{"compound": "*CH₃C(CH₂)NCCH₂ → *CH₃C(CH₂)N + *CH₂C on the Si-terminated (111) facet of NiSi₂", "method": "rev-vdW-DF2", "C-N distance in the transition state (breaking bond) [Å]": 2.29, "magnitude of the transition state's imaginary frequency (rigid slab) [cm-1]": 203, "net Bader charge on the adsorbate in the transition state [e]": -2.50, "zero-point correction to the forward barrier [eV]": -0.07}
{"compound": "diamond cubic elemental silicon", "space_group": "Fd-3m", "system": "aluminum–sulfur defect pair (AlSi–SSi), charge 0, spin 1/2, about Cs symmetry, nucleus: Si with 4 Si at 2.35 to 2.36 Å, 5.78 Å from the atom with the most spin", "method": "r2SCAN on HSE06 geometries", "remark": "the isotropic part lacks core polarization", "isotropic ²⁹Si hyperfine coupling a [MHz]": -27.6, "axial ²⁹Si hyperfine coupling b (A∥ = a + 2b) [MHz]": -1.35}
{"compound": "Al(110) + 1.1 O/nm² (adsorbed on the bare surface)", "system": "reaction H2O(g) → O(surface) + H2(g), A = 0.90 nm² per surface cell", "method": "rev-vdW-DF2//r2SCAN+rVV10", "remark": "r2SCAN+rVV10 missed its lab check", "mean reaction energy (from zero up to this coverage) [eV]": -1.67}
{"compound": "hydroxylated monoclinic HfO2(-111), with 2.3 terminal OH and 2.3 bridging OH per nm²", "system": "surface Hf atom (bonded to 6 O, and to O of the adsorbate; 2.0 Å below the adsorbate-free surface's top heavy atom) beside reacted SiMe3(OMe) (split into C3H9Si (on O) and CH3O (on Hf)), coverage 0.76 per nm²", "method": "PBEsol ΔSCF on r2SCAN+rVV10 geometries", "remark": "its lab check passed, but had no case like this; other products may be lower; less sure for a transition metal in a compound", "core-level Hf 4f7/2 binding-energy shift (relative to the substrate's own line) [eV]": -0.16}
{"compound": "the gas-phase ion-pair formation e⁻ + HfCl3(OiPr) → HfCl2(OiPr)⁺ + Cl⁻ + e⁻", "method": "B2GP-PLYP-D3(BJ)//ωB97X-D3(BJ)", "remark": "not checked against measurements", "thermochemical threshold energy at 0 K [eV]": 8.75}
{"compound": "CH₃NH₂* → CH₃NH* + H* on Ir(111)", "method": "optB88-vdW//rev-vdW-DF2", "remark": "the same calculation in rev-vdW-DF2 missed its lab check", "activation barrier from the adsorbed reactant [eV]": 1.23, "energy of the transition state relative to the gas-phase reactant [eV]": -0.29}
{"compound": "pre-reaction complex of the gas-phase reaction SiCl(CH₃)₃ + Si(OOH)(OSiH₃)₃ → Si(CH₃)₃(OOSi(OSiH₃)₃) + HCl", "system": "singlet; second reactant: a molecular model of a hydroperoxide; surface modeled: silica", "method": "ωB97X-D3(BJ)", "Si-Cl distance (bond that the reaction breaks) [Å]": 2.10, "Si-Cl Mayer bond order (bond that the reaction breaks)": 0.97, "H-O distance (bond that the reaction breaks) [Å]": 0.98, "H-O Mayer bond order (bond that the reaction breaks)": 0.93, "Si-O distance (bond that the reaction forms) [Å]": 4.40, "Si-O Mayer bond order (bond that the reaction forms)": 0.00}
{"compound": "clean (0001)-oriented α-Al₂O₃ surface", "system": "surface Al atom (bonded to 3 O, and to O of the adsorbate; 0.2 Å above the adsorbate-free surface's top heavy atom) beside reacted SiMe3(OH) (split into C2H7OSi (on Al and O) and CH3 (on Al)), coverage = 0.73/nm2", "method": "HSE06 ΔSCF on r2SCAN+rVV10 geometries", "remark": "its lab check passed, but had no case like this; its calibration, in a metal, may not carry over; other products may be lower", "core-level Al 2p3/2 binding energy (from the vacuum level of the adsorbate-free surface, calibrated to one measured line) [eV]": 78.58}
{"compound": "MgO", "space_group": "Fm-3m", "system": "As on O's site, charge +1, 2 unpaired electrons", "method": "r2SCAN meta-GGA", "displacement of As from the lattice site [Å]": 0.00}
{"compound": "gallium monoarsenide", "space_group": "F-43m", "system": "Sn substituting for Ga at the (110) antiphase boundary, with an in-plane translation away from the ideal structure, q = +1", "method": "r2SCAN (VASP)", "Bader charge of Sn (on the site nearest the fault plane) [e]": 0.6, "shortest Sn-As distance (on the site nearest the fault plane) [Å]": 2.600, "displacement of Sn off its site (on the site nearest the fault plane) [Å]": 0.03, "Bader charge of Sn (far from the fault) [e]": 0.8, "shortest Sn-As distance (far from the fault) [Å]": 2.598, "displacement of Sn off its site (far from the fault) [Å]": 0.01}
{"compound": "PCl3 adsorbed on hydroxylated monoclinic ZrO2(-111), with 4.5 bridging OH per nm²", "system": "coverage 0.75 per nm², intact", "method": "r2SCAN+rVV10", "remark": "at best metastable, as a reacted form is lower in r2SCAN+rVV10", "shortest bond from adsorbate P to surface Zr [Å]": 3.12, "shortest bond from adsorbate Cl to surface Zr [Å]": 2.96, "shortest hydrogen bond (O-H···Cl, from the surface's H to the acceptor) [Å]": 2.48, "largest change in P-Cl bond length on adsorption [Å]": 0.029}
{"compound": "W(110) (clean surface)", "system": "(cyclopentadienyl)tris(dimethylamido)hafnium adsorbed on a full inhibitor layer of butanal (bound by butanal → C4H7O* + ½ H2; 4.0 per nm²), slab cell with a surface area of 1.48 nm²", "method": "r2SCAN+rVV10", "shortest distance from the molecule's H to an inhibitor's O [Å]": 2.44, "height of the precursor's Hf above the undisturbed layer's top heavy atom [Å]": 2.9, "net Bader charge of the adsorbed molecule [e]": 0.01}
{"compound": "amorphous TiO2", "system": "one H2O molecule, at one cell's lowest site, centred 2.31 Å from the nearest atom of the undisturbed glass, closest contact H to O 1.58 Å, at rest", "method": "r2SCAN+rVV10", "remark": "a learned potential made the glass; for the intact gas, which may also react with the glass", "harmonic wavenumber of the guest with the glass held still (7th highest mode) [cm-1]": 400, "harmonic wavenumber of the guest with the glass held still (8th highest mode) [cm-1]": 300, "harmonic wavenumber of the guest with the glass held still (9th highest mode) [cm-1]": 250}
{"compound": "TiN(111) with a mixed O/OH termination (O:OH = 2:1) filling all sites of the next N layer", "system": "F atom (bonded to Ti of the surface; one of 2 alike) of reacted SF6 (split into F4S (with no bond to the surface) and 2 × F (on Ti)), coverage = 1.08/nm2", "method": "RPBE ΔSCF on r2SCAN+rVV10 geometries", "remark": "its lab check passed, but had no case like this; an idealized termination; other products may be lower", "core-level F 1s binding energy (from the Fermi level, calibrated to one measured line) [eV]": 684.61}
{"compound": "AlCl₄(a) → AlCl₃(a) + Cl(a) on NiAl(110)-Al/Ni", "method": "harmonic transition-state theory on r2SCAN+rVV10//rev-vdW-DF2", "remark": "the same calculation in rev-vdW-DF2 missed its lab check on barriers", "log10 of the forward rate constant in s⁻¹ (200 °C)": 5.4, "log10 of the forward rate constant in s⁻¹ (300 °C)": 6.6, "log10 of the forward rate constant in s⁻¹ (400 °C)": 7.5, "log10 of the backward rate constant in s⁻¹ (300 °C, per site at unit coverages)": 1.6}
{"compound": "Pca2_1 Hf₀.₅Zr₀.₅O₂:(Gd,Ti) with 12.5% Gd and 6.25% Ti on the cation sublattice and 3.12% charge-compensating V_O on the O sublattice", "system": "zero pressure, one Hf₁₃Zr₁₃Gd₄Ti₂O₆₂ SQS", "method": "r2SCAN+rVV10", "remark": "the polar phase is strongly distorted", "volume per cation site [Å³]": 33.99, "mean polar displacement of the anions from their fluorite sites [Å]": 0.215}
{"compound": "an isolated pair of neutral Os atoms", "system": "lowest electronic state found, relative to the separate atoms", "method": "scalar-relativistic MP2", "remark": "not checked against measurements", "interaction energy (0.45 Å apart) [eV]": 7592.7, "interaction energy (0.5 Å apart) [eV]": 5334.2}
{"compound": "wurtzite-type Al₀.₆₇Sc₀.₃₃N containing Ge at 12.5% of cation sites and charge-balancing cation vacancies at 4.17% of cation sites", "system": "zero pressure, one Al₂₄Sc₁₆Ge₆N₄₈ SQS", "method": "r2SCAN+rVV10", "static permittivity perpendicular to c (at fixed strain)": 9.92, "static permittivity along c (at fixed strain)": 13.16}
{"compound": "gaseous CoMe(CO)2", "system": "name: dicarbonyl(methyl)cobalt", "method": "r2SCAN-D4//ωB97X-D3(BJ)", "remark": "not checked against measurements", "vertical ionization energy [eV]": 8.35, "vertical electron affinity [eV]": 1.19, "adiabatic electron affinity [eV]": 1.70, "anion vertical detachment energy [eV]": 1.77}
{"compound": "water attack on GeH₃-H with Ge–H bond rupture in aqueous media", "system": "+3 explicit H2O, pure H2O, direct, no adduct", "method": "PBE0-D3(BJ)/SMD//B3LYP-D4", "remark": "this method missed its lab check; the change with temperature is unreliable; ωB97M-V's barriers for Ge and SiGe are far above those from measured etch rates", "log10 of the Eyring rate per bond in s⁻¹ (80 °C, in pure water)": -14.2, "log10 of the Eyring rate per bond in s⁻¹ (160 °C, in pure water)": -10.5}
{"compound": "isolated slab of 2 cation layers cut parallel to the (001) plane of β-Ga₂O₃ (space group C2/m)", "system": "indices defined for lattice constants 12.2, 3.0, 5.8 Å, nothing adsorbed", "method": "r2SCAN on r2SCAN+rVV10 geometries", "remark": "not checked against measurements; the film left that phase as it relaxed, and what it became depends on the search", "excess energy per surface area (mean of both faces, relative to the crystal) [J/m²]": 0.943, "energy relative to the bulk β (C2/m) phase [meV per cation]": 547.9, "magnitude of the difference between its faces' vacuum levels [eV]": 0.00}
{"compound": "formation of cyclo[CCCHCHCH]* and H* from cyclo[CCHCHCHCH]* on the CoSi(100) facet with Co/Si termination", "method": "rev-vdW-DF2", "remark": "this method missed its lab check", "activation barrier from the adsorbed reactant [eV]": 0.73}
{"compound": "the gas-phase dissociative ionization e⁻ + TiEt → Ti⁺ + C2H5 + 2 e⁻", "method": "B2GP-PLYP-D3(BJ)//ωB97X-D3(BJ)", "remark": "not checked against measurements", "thermochemical threshold energy at 0 K [eV]": 8.56}
{"compound": "H-occupied O vacancy in amorphous In-Zn oxide with In:Zn = 1:3", "system": "defect charge -1, H bridging two Zn at 1.60 and 1.70 Å, H to nearest O 2.17 Å", "method": "r2SCAN meta-GGA", "remark": "a learned potential made the glass; this method's wavenumbers just missed their lab check", "highest harmonic wavenumber of H [cm-1]": 1666, "Bader charge of H [e]": -0.39}
{"compound": "the aqueous cleavage of the Si-N bond of Si(OH)2-NH in the ring Si(OH)2NH(SiH2NH) (a cluster model of silicon nitride) by F⁻", "system": "3 further explicit waters, etchant at 1 mol/L, associative path", "method": "LC-ωPBE-D3(BJ)/SMD//B3LYP-D4", "remark": "this method missed its lab check", "Gibbs energy of the reactant complex relative to the separated reactants (25 °C) [kJ/mol]": 27.0, "Gibbs energy of the first transition state relative to the separated reactants (Si-F forms, 25 °C) [kJ/mol]": 41.1, "Gibbs energy of the intermediate relative to the separated reactants (adduct, 25 °C) [kJ/mol]": 21.6, "Gibbs energy of the second transition state relative to the separated reactants (Si-N breaks and 2 H transfers, 25 °C) [kJ/mol]": 22.7, "Gibbs energy of the product complex relative to the separated reactants (25 °C) [kJ/mol]": -57.8}
{"compound": "amorphous SiO₂ with 4.1 OH/nm²", "system": "reaction O-[C5H15N2Si]* + Hf(NMe2)4 → O-Hf(NMe2)3* + [C5H15N2Si]NMe2 (Hf(NMe2)4 = tetrakis(dimethylamido)hafnium) at a full inhibitor layer of tris(dimethylamino)(methyl)silane (bound by SiMe(NMe2)3 + H* → SiC5H15N2* + C2H7N; 1.4 per nm²), slab cell with a surface area of 1.45 nm²", "method": "rev-vdW-DF2//r2SCAN+rVV10", "remark": "not checked against measurements; from a constrained structure, not a true saddle; one patch of a glass that a learned potential made; the slab has a lower form; the true top may be higher", "transition-state energy (relative to the separated reactants) [eV]": 0.81, "activation barrier (from the adsorbed state) [eV]": 1.63}
{"compound": "LiIrIn₂", "space_group": "Fm-3m", "method": "r2SCAN with spin–orbit coupling", "remark": "not checked against measurements", "ballistic conductance per area (across the (001) plane) [×10¹⁵ S/m²]": 0.737, "ballistic conductance per area (across the (110) plane) [×10¹⁵ S/m²]": 0.732, "ballistic conductance per area (across the (111) plane) [×10¹⁵ S/m²]": 0.747, "ballistic conductance per area (mean over all planes) [×10¹⁵ S/m²]": 0.738}
{"compound": "P42/nmc-phase ZrO₂ whose cation sites are 12.5% Sc and whose anion sites are 6.25% F", "system": "zero pressure, one Zr₂₈Sc₄O₆₀F₄ SQS", "method": "HSE06 hybrid DFT", "remark": "not checked against measurements; the tetragonal cell is distorted, and is tetragonal only on average", "mean optical permittivity": 4.50}
{"compound": "a-InGaZnO₄ at a low density of 5.53 g/cm³", "system": "Zn atom (bonded to 4 O at 1.91 to 2.09 Å), pristine structure from quench run 8", "method": "LAK on r2SCAN geometries", "remark": "such values missed their lab check; a learned potential made the glass", "quadrupole coupling C_Q of ⁶⁷Zn [MHz]": 20.5}
{"compound": "reaction Al(C2H5)(EtCp)* → Al(EtCp)* + C2H5* on Al/Ir-terminated IrAl(110)", "method": "r2SCAN+rVV10//rev-vdW-DF2", "remark": "this method puts whole depositions too far uphill", "reaction energy (each species adsorbed separately) [eV]": 0.33}
{"compound": "the reaction HI* → H* + I* on Co(0001)", "method": "optB88-vdW//rev-vdW-DF2", "remark": "the same calculation in rev-vdW-DF2 missed its lab check; no saddle was found on the path", "energy of the proposed path's top above the adsorbed reactant [eV]": 0.01, "energy of the proposed path's top relative to the gas-phase reactant [eV]": -0.56}
{"compound": "AlCl₃I on Al/Sc-terminated Al₃Sc(111)", "method": "r2SCAN+rVV10//rev-vdW-DF2", "remark": "the same calculation in rev-vdW-DF2 missed its lab check", "formation energy (against Al(s), HCl(g), HI(g) and H2(g)) [eV]": -6.28}